Crystal & Case & Functional & Remark & Result \\
\hline
pristine W(110) & H2O adsorbed on a full inhibitor layer of N,N-dimethylaniline (bound by PhNMe2 → C8H10N* + ½ H2; 2.0 per nm²), A = 1.48 nm², P = 10 Pa & transition-state theory on rev-vdW-DF2//r2SCAN+rVV10 & r2SCAN+rVV10 missed its lab check on layers' densities and losses & log10 of the equilibrium fractional coverage by the intact molecule at 250 °C, ignoring reactions -7.8 \\
amorphous HfO$_2$ with 6.7 × 10¹⁴ F atoms/cm² & bis(ethylcyclopentadienyl)ruthenium adsorbed on a full inhibitor layer of aniline (bound by aniline → aniline*; 3.3 per nm²), less one molecule per cell,, A = 1.19 nm², P = 10 Pa & transition-state theory on r2SCAN+rVV10 & not checked against measurements; one patch of a glass that a learned potential made; the slab has a lower form; with estimated vibrations & log10 of the equilibrium fractional coverage by the intact molecule at 250 °C, ignoring reactions -4.6 \\
bare Cu(111) & H2O adsorbed on a full inhibitor layer of diethyl sulfide (bound by Et2S → C4H9S* + ½ H2; 2.7 per nm²), 1.48 nm² cell, gas at 10 Pa & transition-state theory on r2SCAN+rVV10 & this method missed its lab check on layers' densities and losses & log10 of the equilibrium fractional coverage by the intact molecule at 250 °C, ignoring reactions -7.3 \\
clean TiN(100) surface & MoCl5 adsorbed on a full inhibitor layer of ethanethiol (bound by EtSH → C2H5S* + ½ H2; 5.0 per nm²), A = 1.78 nm², P = 10 Pa & transition-state theory on optB88-vdW//r2SCAN+rVV10 & not checked against measurements; its electronic state is in doubt; the adsorbed precursor is ionized, so this holds only at about one per cell; with estimated vibrations & log10 of the equilibrium fractional coverage by the intact molecule at 400 °C, ignoring reactions -6.5 \\
bare Mo(110) & MoCl5 adsorbed on a full inhibitor layer of FC6H4NH2 (bound by FC6H4NH2 → C6H5NF* + ½ H2; 2.6 per nm²), less one molecule per cell,, 1.54 nm² cell, gas at 10 Pa & transition-state theory on r2SCAN+rVV10 & not checked against measurements; its electronic state is in doubt; with estimated vibrations & log10 of the equilibrium fractional coverage by the intact molecule at 400 °C, ignoring reactions 0.0 \\
amorphous SiO$_2$ with 4.1 OH per 100 Å² of surface & (cyclopentadienyl)tris(dimethylamido)hafnium adsorbed on a full inhibitor layer of octylphosphonic acid (bound by OctPO3H2 + OH* → PC8H18O3* + H2O; 4.1 per nm²), A = 1.45 nm², P = 10 Pa & transition-state theory on HSE06-D3(BJ)//r2SCAN+rVV10 & not checked against measurements; one patch of a glass that a learned potential made; the slab has a lower form; with estimated vibrations & log10 of the equilibrium fractional coverage by the intact molecule at 250 °C, ignoring reactions -9.5 \\
amorphous Al$_2$O$_3$ with 7.2 × 10¹⁴ F atoms/cm² & tricarbonyl(trimethylenemethane)ruthenium adsorbed on a full inhibitor layer of (dimethylamino)trimethylsilane (bound by SiMe3(NMe2) → SiMe3(NMe2)*; 0.9 per nm²), A = 1.11 nm², P = 10 Pa & transition-state theory on HSE06-D3(BJ)//r2SCAN+rVV10 & not checked against measurements; one patch of a glass that a learned potential made; the slab has a lower form; with estimated vibrations & log10 of the equilibrium fractional coverage by the intact molecule at 250 °C, ignoring reactions -5.7 \\
amorphous MoO$_3$ surface bearing 4.1 OH groups per square nanometer, a model of the native oxide on Mo metal & bis(ethylcyclopentadienyl)ruthenium adsorbed on a full inhibitor layer of (dimethylamino)trimethylsilane (bound by SiMe3(NMe2) + H* → SiC3H9* + C2H7N; 2.7 per nm²), A = 1.46 nm², P = 10 Pa & transition-state theory on HSE06-D3(BJ)//r2SCAN+rVV10 & not checked against measurements; one patch of a glass that a learned potential made; with estimated vibrations & log10 of the equilibrium fractional coverage by the intact molecule at 250 °C, ignoring reactions -6.8 \\
pristine Ru(0001) & tris(acetylacetonato)ruthenium adsorbed on a full inhibitor layer of acetic acid (bound by AcOH → C2H3O2* + ½ H2; 7.6 per nm²), less one molecule per cell,, A = 1.57 nm², P = 10 Pa & transition-state theory on optB88-vdW//r2SCAN+rVV10 & not checked against measurements; with estimated vibrations & log10 of the equilibrium fractional coverage by the intact molecule at 250 °C, ignoring reactions -3.3 \\
Si(100)(2×1) saturated with one OH/H pair per dimer (all OH on one side of the row) & tricarbonyl(2,3-dimethylbutadiene)ruthenium adsorbed, A = 1.18 nm², P = 10 Pa & transition-state theory on HSE06-D3(BJ)//r2SCAN+rVV10 & not checked against measurements & log10 of the equilibrium fractional coverage by the intact molecule at 250 °C, ignoring reactions -8.0 \\
pristine Co(0001) & tricarbonyl(trimethylenemethane)ruthenium adsorbed on a full inhibitor layer of butylphosphonic acid (bound by BuPO3H2 → PC4H10O3* + ½ H2; 5.4 per nm²), less one molecule per cell,, A = 1.47 nm², P = 10 Pa & transition-state theory on optB88-vdW//r2SCAN+rVV10 & not checked against measurements; with estimated vibrations & log10 of the equilibrium fractional coverage by the intact molecule at 250 °C, ignoring reactions -6.2 \\
distorted cubic TaN(100), bare & tricarbonyl(2,3-dimethylbutadiene)ruthenium adsorbed, A = 1.54 nm², P = 10 Pa & transition-state theory on optB88-vdW//r2SCAN+rVV10 & not checked against measurements; a structure isn't fully relaxed; includes a rearrangement of the surface; its electronic state is in doubt; the adsorbed molecule has a nearly broken bond; the ideal slab's distortion is peculiar to this cell & log10 of the equilibrium fractional coverage by the intact molecule at 250 °C, ignoring reactions 0.0 \\